Calculated properties

one Ru atom adsorbed on two Zn monolayers grown pseudomorphically on Cu(100) by RPBE (remark: the same calculation in r2SCAN+rVV10 missed its lab check on metal adatoms; a lower site may have been missed; the adatom is metastable, as it's lower once it enters or rearranges the surface; the adatom is partly embedded, or the surface buckles under it; the added element's arrangement is assumed) -> ΔE_ads from the free atom (negative = exothermic) -4.319 eV